Simulation summary

formula  symmetry  case  theory  result  experimental value
tin triphosphide (SnP$_{3}$)  No. 166  -  r2SCAN+rVV10  density ρ 4.21 g/cm^3; decomposition energy ΔE$_{d}$ (compound minus competing phases) 5 meV per atom; E$_{coh}$ 3.57 eV atom⁻¹; Fermi-level density of states 0.22 per eV per atom  density = 4.1 g/cm³ (273 K)
Cs$_{2}$N$_{4}$SiW  No. 216  -  r2SCAN  E$_{f}$ -0.90 eV atom⁻¹  -
ZrPt5Al  P4/mmm  (112) surface  r2SCAN  specific surface energy 1.95 J/m^2  -
BaCu6Si2  Cmcm  (131) surface  r2SCAN  specific surface energy 1.14 J/m^2  -